Computed values

Calculations on the etch step (*N)2(*NH)Si(CH3) + HF(g) + H2O(g) → (*N)2SiF(CH3)···*NH2 + H2O(g) (HF adding across the Si-N back bond (to *NH), with H2O as the proton's relay) on (0001)-oriented β-Si$_{3}$N$_{4}$ covered by NH$_{2}$ and NH species at respective areal densities of 6.0 and 6.0 per nm² (1.50 nm² surface cell) with r²SCAN+rVV10 (remark: a proton is already shared or passed in the adsorbed state) yield a zero-point correction to the activation barrier (from the adsorbed state) of 0.04 eV and a zero-point correction to the co-adsorption energy of both molecules before reaction of 0.18 eV.
Calculations on an Os dopant on a Ga site (OsGa) in zinc-blende gallium monophosphide (space group No. 216) (charge 0, spin 1/2, about C3v symmetry, nucleus: P with 4 Ga at 2.36 Å, 6.0 Å from the atom with the most spin, mean of 3 alike) with DD-PBE0 on HSE06 geometries yield a net spin on the atom (in its Voronoi cell) of 0.020 electrons.
With r²SCAN on HSE06 geometries, we obtain for a Sc dopant on a Hf site (ScHf) in monoclinic hafnium dioxide (space group No. 14) (charge +1, spin 1, about C1 symmetry, nucleus: O with 1 Sc at 2.16 Å and 2 Hf at 2.16 to 2.23 Å, with the most spin) (remark: a lower, rearranged state exists; in a test radical the isotropic part was over 25% off the all-electron value) an isotropic ¹⁷O hyperfine coupling a of -41.9 MHz and an axial ¹⁷O hyperfine coupling b (A∥ = a + 2b) of -53.4 MHz.
Calculations on substitutional As on the W site in freestanding 2H-WSe$_{2}$ monolayer with HSE06 hybrid DFT (remark: such sites, shapes and spins missed their lab check) yield a net spin moment (charge -1) of 0.0 μB, a distance from the As atom to its nearest neighbour, Se (charge -1) of 2.51 Å, a Bader charge of the As atom (charge -1) of 0.52 e, a net spin moment (charge -2) of 1 μB, a distance from the As atom to its nearest neighbour, Se (charge -2) of 2.53 Å and a Bader charge of the As atom (charge -2) of 0.56 e.
Calculations on a W dopant on a Sn site (WSn) in tetragonal rutile tin(IV) oxide (charge +1, spin 1/2, about D2h symmetry, nucleus: W with 6 O at 1.95 to 1.99 Å, part of the defect and with the most spin) with r²SCAN on HSE06 geometries (remark: transition-metal guests' couplings missed their lab check; sensitive to the k-mesh; the orbital term is left out, and may be large; the isotropic part lacks core polarization; in a test radical the isotropic part was over 25% off the all-electron value) yield an axial ¹⁸³W hyperfine coupling b (A∥ = a + 2b) of -28.6 MHz.
Calculations on a Ta dopant on a Zr site paired with a native O interstitial (Ta$_{\mathrm{Zr}}$–O$_{\mathrm{i}}$) in monoclinic zirconium oxide (space group No. 14) (net charge -1 e) with r2SCAN meta-GGA (remark: such values missed their lab check) yield an initial-state O 1s binding-energy shift from the perfect crystal (one atom 3.5 Å from the defect's centre, the higher in value of 2 sorts there) of -0.08 eV, an initial-state O 1s binding-energy shift from the perfect crystal (mean over 2 atoms 4.1 Å from the defect's centre) of -0.30 eV, an initial-state O 1s binding-energy shift from the perfect crystal (one atom 4.5 Å from the defect's centre) of -0.26 eV, an initial-state O 1s binding-energy shift from the perfect crystal (one atom 4.9 Å from the defect's centre) of -0.26 eV and an initial-state O 1s binding-energy shift from the perfect crystal (one atom 5.1 Å from the defect's centre) of -0.39 eV.
Calculations on the reaction Cl* + SiMe3* → SiMe3Cl (ligand's removal by a reducing agent's fragment; following SiMe3Cl → SiMe3* + Cl*; the grafted Si is bonded to three Ta of the surface) on clean Ta(110) (1.23 nm² surface cell) with RPBE//r²SCAN+rVV10 (remark: not checked against measurements; its electronic state is in doubt) yield a reverse barrier (from the adsorbed products) of 0.23 eV.
Calculations on a loss peak (mostly the symmetric C-H stretch of CH3 bonded to Al) in the infrared difference spectrum (after less before, reacting groups only, field normal to the surface, 20 cm-1 line width) of the step O-H* + O-AlMe2* → (O)2AlMe* + CH4 (earlier: AlMe3 monomer binds at O-H and loses Me as CH4) on amorphous InGaZnO$_{4}$ with a surface OH density of 6.9 nm⁻² (cell area 1.2 nm²) with r²SCAN+rVV10 (remark: such values missed their lab check in r2SCAN+rVV10; one small patch, and a learned potential made the glass; noisy force constants; the product may have lower forms) yield a harmonic wavenumber of 2985 cm-1.
Calculations on an ordered monolayer of the sulfonic acid C10H5F17O3S (R-SO3H → RSO3* + ½ H2, R = 1H,1H,2H,2H-perfluorodecyl) on clean TiN(100) (packing density 2.8 molecules/nm², 1 per supercell) with rev-vdW-DF2 (remark: this kind of calculation missed its lab check; such changes were mostly too negative) yield a change in work function on coating of 1.47 eV.
Calculations on substitutional Ag on the Mo site in freestanding 2H-MoTe$_{2}$ monolayer with rev-vdW-DF2 (remark: a lower bound, as the guest's own compounds aren't counted; not checked against measurements) yield a formation energy when neutral (Mo-rich, with Ag from fcc Ag) of 3.79 eV and a formation energy when neutral (Te-rich, with Ag from fcc Ag) of 3.26 eV.
With r2SCAN meta-GGA, we obtain for O on As's site next to a vacancy of Ga in zinc-blende GaAs (space group F-43m) (net spin 2 μB at charge 0 and 1 μB at charge -1) (remark: from an extrapolated curve; such values missed their lab check) a relaxation energy (charge 0, from the geometry of charge -1) of 0.06 eV and a Huang Rhys factor (charge 0, from the geometry of charge -1) of 4.9.
Calculations on the reaction Ru(CH2CHCH2)2(cod)* + H* → Ru(CH2CHCH2)(cod)* + CH3CHCH2* on Ru(0001) precovered with 10.1 H per nm² (1.59 nm² cell, cod: 1,5-cyclooctadiene) with harmonic transition-state theory on RPBE//rev-vdW-DF2 (remark: the search may have missed a lower arrangement of the layer; only an estimate, as no saddle converged; may be too fast, as any rise to the separated fragments isn't counted) yield a log10 of the forward rate constant in s⁻¹ (200 °C, per site at unit coverages) of 1.6, a log10 of the forward rate constant in s⁻¹ (300 °C, per site at unit coverages) of 3.8 and a log10 of the forward rate constant in s⁻¹ (400 °C, per site at unit coverages) of 5.3.
With optB88-vdW on rev-vdW-DF2 geometries, we obtain for an ordered monolayer of the phosphonic acid C8H19O3P (R-PO(OH)2 → RPO3H* + H*, R = octyl, H* on a surface anion) on adsorbate-free rutile-type GeO$_{2}$(110) (remark: not checked against measurements; sensitive to the slab's thickness; a small difference, which magnifies errors; at one density or more, not every molecule is bonded to the surface; at one density or more, a proton has passed between the heads, so the equation gives their average form) a reaction energy per added molecule (on going from 3.74 to 4.20 per nm², negative if favourable) of -2.3 eV.
With HSE06 on r²SCAN+rVV10 geometries, we obtain for an antiparallel-stacked GaTe bilayer (GaSe structure) in AbbA/BaaB stacking (registry given bottom first, anions in caps) (remark: not checked against measurements) a valence band maximum relative to the vacuum above (at 0.12 of the way from Γ to K) of -5.344 eV, a share of the valence band maximum on layer 1 from the bottom of 50 %, a share of the valence band maximum on layer 2 from the bottom of 50 %, a conduction band minimum relative to the vacuum above (at M) of -3.760 eV, a share of the conduction band minimum on layer 1 from the bottom of 50 % and a share of the conduction band minimum on layer 2 from the bottom of 50 %.
Calculations on the reaction Ga(C2H5)3(g) → Ga(C2H5)2* + C2H5* (dissociative adsorption; Ga(C2H5)2 goes to the P atom and C2H5 to the In atom) at two bonded surface atoms (bare In and bare P) on clean InP(110) (1.47 nm² cell) with transition-state theory on rev-vdW-DF2//r²SCAN+rVV10 (remark: r2SCAN+rVV10 missed its lab check on barriers; a higher saddle may lie on the way) yield a log10 of the rate constant of crossing the barrier in s⁻¹ (from the adsorbed state, 400 °C) of 8.8, a log10 of the rate constant of crossing the barrier in s⁻¹ (from the adsorbed state, 550 °C) of 9.4 and a log10 of the rate constant of crossing the barrier in s⁻¹ (from the adsorbed state, 700 °C) of 9.8.
With RPBE//rev-vdW-DF2, we obtain for SiH$_{2}$I adsorbed on the Si-terminated (10-12) face of NbSi$_{2}$ after preadsorption of 3.9 N(CH$_{3}$)$_{2}$ species per nm² (surface cell area 1.53 nm²) (remark: the same calculation in rev-vdW-DF2 missed its lab check on clean surfaces; the layer rearranges into a higher form than its reference, and a lower one may exist; a bond is so stretched that an adsorbate may be little more than its pieces) a change in adsorption energy from the clean surface (positive if weaker) of 1.07 eV.